DFT results

Calculations on Ag1 Cu6 Rh3 in Pm with DFT (PBEsol) yield an average DOS within approximately ±0.4 eV of the Fermi level of 0.763 states/eV per atom, a maximum zone-centre vibrational frequency of the computational cell of 284.9 1/cm and a Rh2Cu3–Ag2Cu3 mixing energy (R-3m endmembers as reference) of 55.55 meV/atom.
With TASK, we obtain for Pt1 Ru1 Si2 Ti2 in Pmn2_1 an average DOS within approximately ±0.4 eV of the Fermi level of 0.601 states/eV per atom.
Calculations on Co1 Pt4 Zn1 in P4/mmm with r2SCAN meta-GGA yield an average DOS within approximately ±0.4 eV of the Fermi level of 0.636 states/eV per atom, a spin polarisation in the vicinity of the Fermi level of -32.92 % and a maximum atom-resolved spin moment of 2.253 Bohr magnetons.
With DFT-LDA, we obtain for Ti6In2CN in Fm-3m an average DOS within approximately ±0.4 eV of the Fermi level of 0.855 states/eV per atom.
With r2SCAN meta-GGA, we obtain for Ag1 Ba1 Cu1 in Amm2 an average DOS within approximately ±0.4 eV of the Fermi level of 0.430 states/eV per atom, a maximum zone-centre vibrational frequency of the computational cell of 145.2 1/cm and a BaAg2–BaCu2 mixing energy (P6/mmm endmembers as reference) of 16.81 meV/atom.
With r2SCAN+rVV10, we obtain for La1 O9 Ru3 Sr2 in P-3m1 an average DOS within approximately ±0.4 eV of the Fermi level of 0.361 states/eV per atom, a spin polarisation in the vicinity of the Fermi level of -72.30 % and a maximum atom-resolved spin moment of 1.094 Bohr magnetons.
With HSE06 hybrid DFT, we obtain for Hf3NiIr2Cu3Al3 in Imm2 an average DOS within approximately ±0.4 eV of the Fermi level of 0.411 states/eV per atom and a HfIrCuAl–HfNiCuAl mixing energy (F-43m endmembers as reference) of 2.528 meV/atom.
With SG4, we obtain for Ti4WV3C4 in R3m an average DOS within approximately ±0.4 eV of the Fermi level of 0.849 states/eV per atom.